Calculated properties

| Formula | Space group | Case | Theory | Remark | Result |
|---|---|---|---|---|---|
| Be2Te7Cl6 | Pnnm | interstitial H | r2SCAN+rVV10 with HSE06 band edges | - | transition level ε(0/+) measured from the VBM 0.98 eV; transition level ε(0/+) measured down from the CBM 0.82 eV; transition level ε(-/0) measured from the VBM 1.11 eV; transition level ε(-/0) measured down from the CBM 0.69 eV |
| wurtzite GaN | - | vacancy–F defect pair (V_{Ga}–F_{N}) | r2SCAN meta-GGA | - | transition level ε(+/2+) measured from the VBM -0.13 eV; transition level ε(0/+) measured from the VBM 0.65 eV; transition level ε(-/0) measured from the VBM 1.05 eV |
| BeHg2Te3 | Cmc2_1 | I replacing Te (I_{Te}), site 8b at 0.15 0.19 0.39 | HSE06 hybrid DFT | - | transition level ε(0/+) measured from the VBM 1.22 eV; transition level ε(0/+) measured down from the CBM 0.00 eV |
| mullite-type Al4Bi2O9 | - | Cl replacing O (Cl_{O}), site 2d at 0 0.5 0.5 | r2SCAN with HSE06 band edges | further charges may be stable | transition level ε(0/+) measured from the VBM 3.69 eV; transition level ε(0/+) measured down from the CBM 0.41 eV |